First-principles data

We ran r2SCAN+rVV10 on haydeeite (Cu<sub>3</sub>MgO<sub>6</sub>H<sub>6</sub>Cl<sub>2</sub>) and found that its isochoric specific heat at 298 K is 0.714 J/(g K).
When SnAlInF<sub>6</sub> (Cm) is calculated with r2SCAN+rVV10, the isochoric specific heat at 298 K is 0.509 J/(g K).